zinc blende BP, interstitial Co atom (Coᵢ) | DD-RSH-CAM (remark: this charge state isn't settled) | distance from the Co atom to its nearest neighbour, B (charge +1) 2.04 Å